Calculated properties

Mn2Li6O7 [P-1, triclinic] was studied in r²SCAN+U, where its theoretical minimum vertical gap between the valence and conduction bands equals 2.55 eV.

Within r2SCAN meta-GGA, ZrTaCu [P4/nmm] is found to have an optical absorption per unit volume of a small spherical particle in water between 400 and 700 nm of 12 μm²/μm³ and an optical absorption per unit volume of a small spherical particle in water between 700 and 1350 nm of 5.7 μm²/μm³.